PBEsol run on vanadium(II) sulfide [Pnma] finished: density of states within about 0.2 eV of the Fermi level = 0.902 states/eV per atom
HSE06 run on Y4Zn4AlPb [P4/m], -2.4% biaxial strain parallel to (100) finished: density of states within about 0.2 eV of the Fermi level = 0.419 states/eV per atom, energy relative to the unstrained cell = 12.39 meV/atom, mean in-plane stress, positive in tension = -3.649 GPa
rVV10 run on GeSi2C2Sn [I-4m2] finished: density of states within about 0.2 eV of the Fermi level = 0.109 states/eV per atom
optB88-vdW run on AgHfBi2Te4 [P2/m], pressure: 2 GPa finished: density of states within about 0.2 eV of the Fermi level = 0.826 states/eV per atom